{"formula": "D022 TaAl3", "sg": "I4/mmm", "case": "+2% biaxial strain parallel to (001)", "xc": "r2SCAN", "calculated bandgap [eV]": 0.00, "lab value": "unstrained TaAl3 (I4/mmm): band gap 0 eV (metallic, no gap)"}
{"formula": "ScTaP2", "sg": "P4/mmm", "case": "keeping the ScZrP2 lattice", "xc": "r2SCAN", "in-plane ρλ product [10⁻¹⁶ Ω m²]": 9.989, "(ρλ)_c [10⁻¹⁶ Ω m²]": 9.026}
{"formula": "Na2SrBr4", "sg": "C2/m", "xc": "r2SCAN", "electron band mass [m₀]": 0.35}
{"formula": "Nb6C3N2", "sg": "C2/m", "xc": "PET-OMAD-S (machine-learned potential)", "compression modulus [GPa]": 249}
{"formula": "HfMoB2", "sg": "Amm2", "xc": "PBEsol", "remark": "without LO-TO splitting", "top zone-centre optical mode [cm^-1]": 640}
{"formula": "Be2Zn2Se3Te", "sg": "R3m", "xc": "HSE06", "cell volume per atom [Å3/atom]": 21.4}
{"formula": "Mg3Sc4Rh", "sg": "P4/mmm", "xc": "SevenNet-l3i5 (machine-learned potential)", "cell volume per atom [Å3/atom]": 21.9}
{"formula": "YCuOS", "sg": "P4/nmm", "case": "external pressure of 5 GPa", "xc": "HSE06+BSE", "refractive index n at 589 nm with electron-hole interaction": 2.747}